Computed values

hydroxylated monoclinic ZrO2(001), with 7.5 bridging OH per nm², after adsorbing 1.9 HCl per nm², 1.07 nm² cell / r2SCAN+rVV10 (remark: from a provisional projection) / initial-state average ICOHP of the back bonds to Zr left unbroken, for surface O that gains 1 added H neighbors -6.25 eV / average O-Zr back-bond ICOHP after surface modification (unbroken bonds, surface O with 1 added H) -3.95 eV